Computed values

crystal; space group; system; functional; remark; result
clean TiN (100) facet; -; "bis(ethylbenzene)molybdenum adsorbed on a full inhibitor layer of acetic acid (bound by AcOH → C2H3O2* + ½ H2; 5.6 per nm²), less one molecule per cell,, lateral cell area: 1.78 nm²"; r2SCAN+rVV10; -; "minimum H(molecule)–Ti(surface) distance 3.13 angstrom; Mo height of the precursor above the pristine layer's top heavy atom 1.8 angstrom; Bader charge of the adsorbate 0.16 e"
W5Si3; I4/mcm; jump of one host W atom into a neighboring W vacancy, 2.73 Å jump with fractional vector -0.2, 0.2, 0, from the 16k W site to an equivalent one; LAK + a wind-force scattering model; "the same calculation in r2SCAN missed its lab check; the calculated sign isn't robust; its sign is often wrong in transition metals"; electromigration wind-force coefficient K, Z*_wind × ρ, with j parallel to the jump vector (negative = force in the direction of electron flow) -28 μΩ-cm
hydroxylated α-Al2O3(0001), with 15.3 bridging OH per nm²; -; "band of the O-H stretch of OH bonded to two Al (the lower in wavenumber of 2 such; one mode per cell) at the reacting site before the step O-H* + SiH3(NSi2H6) → O-SiH3* + disilazane, 1.4 nm² cell"; r2SCAN+rVV10; such values missed their lab check in r2SCAN+rVV10; "harmonic normal-mode frequency 3806 cm⁻¹; ν_anh (Morse estimate) 3619 cm⁻¹; harmonic vibrational frequency upon H-to-D isotopic substitution 2769 cm⁻¹"
surface step CH3C(C)CH3* + O* → CH3C(C)CH2* + OH* on the (0001) face of ruthenium; -; -; RPBE//rev-vdW-DF2; -; activation energy Ea (reference: reactants adsorbed separately) 1.30 eV
O vacancy in a stack of amorphous HfO2 sandwiched between TiN(001) electrodes; -; 2.2 Å from the outermost electrode layer at interface 2, site with 3 Hf + 1 Ti nearest neighbours, areal density 8.6×10¹³ cm⁻²; HSE06 hybrid DFT; "one site in one model; the defect moves or rebonds away from this site"; Bader electrons gained by the electrode from the defect 1.09
tantalum nickel telluride TaNi2Te2; No. 62; r2SCAN cell and atomic positions, with c > a > b; LAK; without dispersion, so weakly bound layers or chains may lie too far apart; "Sharvin conductance per unit area through the (001) plane 0.0494 ×10¹⁵ S/m²; Sharvin conductance per unit area through the (100) plane 0.390 ×10¹⁵ S/m²; Sharvin conductance per unit area through the (010) plane 0.408 ×10¹⁵ S/m²; Sharvin conductance per unit area through the (110) plane 0.409 ×10¹⁵ S/m²; Sharvin conductance per unit area through the (101) plane 0.367 ×10¹⁵ S/m²; Sharvin conductance per unit area through the (011) plane 0.401 ×10¹⁵ S/m²"
In DB (neighbors: 2 P, 1 O) near the Al2O3/InP(001) interface (In-terminated InP); -; 0.4 Å into the InP from interface 2, the lower cation-terminated (001) face of InP against Al2O3, total charge 0, reaction: In-H → bare In + H in a nearby bond; HSE06 + transition-state theory with a kT/h prefactor; "one path at one site in one model; the bonds that change differ from those named; not checked against measurements"; "common logarithm of the forward rate coefficient in s⁻¹, with zero-point correction, at 125 °C -1.8; common logarithm of the forward rate coefficient in s⁻¹, with zero-point correction, at 400 °C 4.4"
GaN (gallium mononitride); -; Fe interstitial defect (Fe_i), most stable geometry for each charge state; HSEsol; not checked against measurements; "min eig(Pij), elastic dipole tensor, q = +2, EF − E_VBM = 0 (positive for expansion) 10.2 eV; middle principal elastic dipole moment at charge +2, Fermi level at VBM (sign convention: positive expands the crystal) 17.9 eV; largest principal value of the elastic dipole tensor in charge state +2 with the Fermi level at the VBM (positive for lattice expansion) 19.5 eV"